Calculated properties

| compound | case | theory | remark | classical thermal barrier for hole capture from the 1D configuration-coordinate model, starting charge state +3 [eV] |
|---|---|---|---|---|
| monoclinic Ga2O3 | Se at the O position, O site, CN = 4 (Ga), d_avg = 2.01 Å, M = 0 μB (q = +4), 1 μB (q = +3), metastable at q = +3 | r2SCAN meta-GGA | it has rearranged away from the named sites; one charge is never the lowest (negative U); an unsure charge correction; the host also self-traps holes; such barriers missed their lab check, and real ones can be far lower | 0.05 |